First-principles data

Task: estimate the r2SCAN+rVV10 result for the band of the umbrella of CH3 bonded to N (6 modes per cell) at the reacting site after the step O-SiMe3* + Sn(NMe2)4 → O-Sn(NMe2)3* + SiMe3(NMe2) (earlier: SiMe3(NMe2) binds at O-H and loses NMe2 as HNMe2) on hydroxylated α-cristobalite SiO2(101) (single silanols, 4.9 OH/nm²) (1.6 nm² cell) (remark: such values missed their lab check in r2SCAN+rVV10; the product may have lower forms).
Answer: harmonic wavenumber of the band's lowest mode 1424 cm-1 and harmonic wavenumber of the band's highest mode 1460 cm-1